Task: estimate the r2SCAN+rVV10 result for the (10-13) surface of In2TeSe (space group P-6m2).
Answer: surface formation energy 0.52 J m-2

Q: What does r²SCAN give for the (001) surface of Hf2Ta4Rh5Ir2Sb7 (space group P1) (remark: may be polar)?
A: The surface formation energy is 1.72 J m-2.

Q: What does r2SCAN+rVV10 give for the (100) surface of Ba2InAs2F (space group P42/mcm) (remark: may be polar)?
A: The surface formation energy is 0.86 J m-2.

Task: estimate the r²SCAN result for the (0001) surface of WTi19Li8Na3B48 (space group No. 191).
Answer: surface formation energy 0.22 J m-2

Task: estimate the r²SCAN result for the (10-10) surface of WAl2O6 (space group No. 150).
Answer: surface formation energy 1.37 J m-2

Q: What does r²SCAN give for the (22-43) surface of GaFe8 (space group No. 148)?
A: The surface formation energy is 2.31 J m-2.

Q: What does r2SCAN+rVV10 give for the (131) surface of La3Sb3N (space group No. 12)?
A: The surface formation energy is 0.67 J m-2.

Q: What does r2SCAN+rVV10 give for the (001) surface of Cd14GeTe16 (space group I-42m)?
A: The surface formation energy is 0.44 J m-2.

Task: estimate the r2SCAN+rVV10 result for the (010) surface of Al3BN4 (space group Cm).
Answer: surface formation energy 2.12 J m-2

Task: estimate the r²SCAN result for the (010) surface of Ti6O11 (space group No. 12).
Answer: surface formation energy 0.86 J m-2

Task: estimate the r²SCAN result for the (310) surface of Zr2HfS (space group No. 86).
Answer: surface formation energy 1.63 J m-2

Task: estimate the r²SCAN result for the (021) surface of Mo3Ta2Mg2N8 (space group No. 63).
Answer: surface formation energy 2.57 J m-2

Q: What does r²SCAN give for the (211) surface of AlCuCa (space group No. 74)?
A: The surface formation energy is 0.91 J m-2.

Q: What does r²SCAN give for the (103) surface of LaYI2Cl4 (space group Amm2)?
A: The surface formation energy is 0.09 J m-2.

Task: estimate the r²SCAN result for the (10-13) surface of AlWCN (space group No. 186) (remark: may be polar).
Answer: surface formation energy 3.06 J m-2

Task: estimate the r2SCAN+rVV10 result for the (31-1) surface of YTbLi2Te4 (space group No. 10).
Answer: surface formation energy 0.46 J m-2

Task: estimate the r2SCAN+rVV10 result for the (100) surface of Be5Sb2Te4 (space group No. 119).
Answer: surface formation energy 0.66 J m-2

Q: What does r2SCAN+rVV10 give for the (11-26) surface of gallium fluoride (space group No. 167)?
A: The surface formation energy is 1.04 J m-2.

Q: What does r²SCAN give for the (10-11) surface of Zn3Be14Cu6Sc6 (space group No. 166)?
A: The surface formation energy is 1.98 J m-2.

Task: estimate the r2SCAN+rVV10 result for the (100) surface of Pt8GaAs (space group P4/m) (remark: perhaps lowered by a distortion).
Answer: surface formation energy 1.37 J m-2

Task: estimate the r²SCAN result for the (113) surface of Al5Cu2Mn9 (space group No. 99).
Answer: surface formation energy 1.66 J m-2

Task: estimate the r²SCAN result for the (112) surface of Rh4Mg8Ca2Na (space group No. 139).
Answer: surface formation energy 0.95 J m-2

Task: estimate the r²SCAN result for the (111) surface of vysotskite (palladium sulfide) (remark: may be polar).
Answer: surface formation energy 0.97 J m-2

Task: estimate the r²SCAN result for the (110) surface of Ga4Nb2Ca (space group No. 139).
Answer: surface formation energy 1.39 J m-2